DFT results

## In5N2AsSb2 (010) surface in #8, 4.0 Å film
r2SCAN+SOC results
remark: doubtful: it includes the strain energy of another functional's geometry
γ_surf: 0.36 J m-2

## Ga2Te3Se2 in C2/m
r2SCAN+D3(BJ) results
bulk elastic modulus: 20 GPa

## VNbN2 in #187, C_N (next to 6 V), 1 in 24
DFT-r2SCAN results
lattice parameter a: 2.884 Å
unit-cell edge length c: 16.05 Å
average distance from the dopant site to its 6 nearest neighbors: 2.080 Å
ΔV_atom/V_atom: 0.159 %

## Pd12Au3Bi in P4/mmm, neutral Au-on-Pd antisite (site 1 of 5), 32-atom cell, from the pure elements
DFT-PBEsol results
defect formation enthalpy ΔH_f: -0.13 eV